compound  space group  system  method  remark  formation energy [eV]
RuCo₂Cu  P4/mmm, no. 123  neutral vacancy on the Cu sublattice (VCu), 32-atom supercell, referenced to the pure elements  PBEsol  -  1.9
Ca₂ZnNSb  P4/mmm, no. 123  neutral Zn-on-Ca antisite defect (ZnCa), 30-atom supercell, referenced to the pure elements  LDA  doubtful: it includes the strain energy of another functional's geometry  3.3